Simulation summary

[rev-vdW-DF2] reaction of adsorbed cyclo[CCH2CH2CH(O)CHCH2CH2CH] with adsorbed O to adsorbed cyclo[CCH(O)CH2CH2CCHCH2CH2] and OH on Ru(0001): C-H distance in the transition state (breaking bond) = 1.60 Å, H-O distance in the transition state (forming bond) = 1.29 Å, magnitude of the transition state's imaginary frequency (rigid slab) = 1500 cm-1, net Bader charge on the adsorbate in the transition state = -1.70 e, zero-point correction to the forward barrier = -0.14 eV
[rev-vdW-DF2] the reaction CH2CHCHCH* → CHCHCHCH* + H* on Al-terminated θ-CuAl2(001): C-H distance in the transition state (breaking bond) = 1.75 Å, magnitude of the transition state's imaginary frequency (rigid slab) = 783 cm-1, net Bader charge on the adsorbate in the transition state = -2.36 e, zero-point correction to the forward barrier = -0.16 eV
[rev-vdW-DF2] *CH2NH2 → *CHNH2 + *H over Mo(321): C-H distance in the transition state (breaking bond) = 1.48 Å, magnitude of the transition state's imaginary frequency (rigid slab) = 945 cm-1, net Bader charge on the adsorbate in the transition state = -0.73 e, zero-point correction to the forward barrier = -0.18 eV
[rev-vdW-DF2] *CH3CH2CH2CH3 → *CH3CH2CH2CH2 + *H on C54-TiSi2(111) (Si-terminated): C-H distance in the transition state (breaking bond) = 1.89 Å, magnitude of the transition state's imaginary frequency (rigid slab) = 239 cm-1, net Bader charge on the adsorbate in the transition state = -0.69 e, zero-point correction to the forward barrier = -0.14 eV